- WS₂ (tungsten disulfide) in #205, pressurized to 3 GPa: r2SCAN+rVV10 electronic density of states near the Fermi level (within about 0.4 eV) 0.985 states/eV per atom
- PbSi₅Sn₂ in #35, ε_biax = -2% in the (001) plane: DFT-LDA electronic density of states near the Fermi level (within about 0.2 eV) 0.088 states/eV per atom
- Ta₃W₂ in #69, at the lattice parameters of W₂Mo₃: DFT (PBEsol) (remark: without LO-TO splitting) highest optical phonon frequency at Γ 227 cm^-1
- RuMn3N in C2: r2SCAN+rVV10 (remark: not the ground state) electronic density of states near the Fermi level (within about 0.2 eV) 0.809 states/eV per atom, spin polarisation near the Fermi level 12.44 %, maximum site-projected spin moment 2.778 μ_B
- B₂GeO₆Pb in #148, ε_biax = -1.5% in the (0001) plane: DFT (PBEsol) calculated band gap Eg 3.55 eV
- YTaO₄ (yttrium tantalate) in #115: GW (G₀W₀@PBE) calculated band gap Eg 3.69 eV; vs observed: YTaO4 (phase not stated): optical gap 5.1 eV (absorbance spectrum)
- MgZnO2 in Pmc21, +2% uniaxial strain along [100], other dimensions held: DFT (PBEsol) (remark: without LO-TO splitting) highest optical phonon frequency at Γ 527 cm^-1
- CoNi₂Pd in #12, +2% [100] uniaxial strain: PET-OMat-S (machine-learned potential) cell volume per atom 12.2 Å³ per atom